[Ga(C₂H₃N₃)₂(OH)(H₂O)₃]²⁺ in aqueous solution (octahedral, singlet, ligand bound by 2 ring N, protonated at ring N ×2; ligand, in any protonation state: 1,2,4-triazole) was studied in B3LYP-D4/C-PCM with no outer waters, where its shortest bond length from Ga to the ligand's ring N equals 2.047 Å, its longest bond length from Ga to the ligand's ring N equals 2.052 Å, its Ga–O(hydroxide) bond distance equals 1.857 angstrom, its shortest Ga–O_w bond distance equals 2.076 angstrom and its length of the longest gallium–water bond equals 2.097 angstrom.